Computed values

r2SCAN ΔSCF run on non-crystalline Ga-Zn oxide of metal composition Ga:Zn = 1:1, metal atom (of those within 4 Å) whose 1s level changes most at interstitial H (charge +1) (remark: not checked against measurements; a learned potential made the glass; without the cell's charged background, about 0.2 eV higher per unit of positive charge; some sites include a lasting rearrangement of the glass) finished: Ga 2p BE shift vs. the defect-free film's Ga mean (average of 18 Ga sites) = 0.31 eV, minimum Ga 2p core-level binding-energy shift over 18 Ga sites (relative to the Ga mean in the defect-free film) = -0.39 eV, ΔBE(Ga 2p) relative to the Ga mean in the defect-free film (max of 18 Ga sites) = 0.73 eV, Ga 2p core-level shift (CLS) averaged over the 14 sites with 4 O as bonded neighbours and referenced to the mean Ga binding energy in the defect-free film = 0.28 eV, Ga 2p core-level shift (CLS) averaged over the 4 sites with 5 O as bonded neighbours and referenced to the mean Ga binding energy in the defect-free film = 0.43 eV, Zn 2p BE shift vs. the defect-free film's Zn mean (average of 14 Zn sites) = 0.37 eV